formula  space group  case  method  nearest He–Pd separation [Å]  d(He–nearest ideal Pd site) [Å]  jump length λ of the helium atom [Å]
Pd₂Si  P6̄2m, hexagonal  diffusion of interstitial He, at the energy maximum along the (001) in-plane migration path, He 3-fold coordinated by Pd  r2SCAN  1.83  1.44  3.74